Calculated properties

HF attack on an Al(OH)2(H2O)-PH2 cluster representing AlP with Al–P bond rupture in aqueous medium, 3 additional explicit waters, etchant concentration 1 mol/L, via initial coordination of the entering group to the metal; r²SCAN-D4/SMD//B3LYP-D4 (remark: this method missed its lab check; no saddle was found, so a constrained structure stands in for it; includes the metal's uptake of water; the metal may hold too few waters); Gibbs energy of the third transition state relative to the separated reactants (Al-P breaks, 25 °C): -98.7 kJ/mol
niobium disilicide (NbSi2) (space group P6_222), rhodium-for-niobium substitution (Rh_Nb), rich limits from the elemental reference phases or the onset of spontaneous vacancy formation, neglecting secondary compound phases; optB86b-vdW on r²SCAN geometries (remark: not checked against measurements); solution energy (Nb-rich, Rh from bulk Rh): 0.97 eV; solution energy (Si-rich, Rh from bulk Rh): -0.62 eV
interstitial F in the subsurface of Co/Si-terminated CoSi2(110), 1.2 F nm⁻², minimum-energy subsurface site no deeper than 2.15 Å; r²SCAN+rVV10 on rescaled rev-vdW-DF2 geometries (remark: the same calculation in rev-vdW-DF2 missed its lab check on pure metals); absorption energy (F taken from gaseous HF minus ½ H2, negative if exothermic): 3.02 eV; energy relative to F on the surface: 4.32 eV
hexagonal boron nitride, carbon–carbon complex (C_B–C_B), at the measured lattice, charge +1, spin 1/2, about C2v symmetry, nucleus: B with 3 N at 1.44 to 1.47 Å, 2.5 Å from the atom with the most spin, mean of 2 alike; HSE06 (remark: in a test radical the isotropic part was over 25% off the all-electron value); isotropic ¹¹B hyperfine coupling a: 1.50 MHz; axial ¹¹B hyperfine coupling b (A∥ = a + 2b): 1.36 MHz